Computed values

Calculations on an orthorhombic TiSe(001) slab in Pnma (9.4 Å thick layer) with PW91 yield an electronic DOS in a window of about ±0.2 eV centered on the Fermi energy of 1.173 states/eV per atom.

With PW91, we obtain for the (111) surface of diamond cubic Si in Fd-3m (9.4 Å film, hydrogen-capped) an E_vac − E_CBM of 3.7 eV.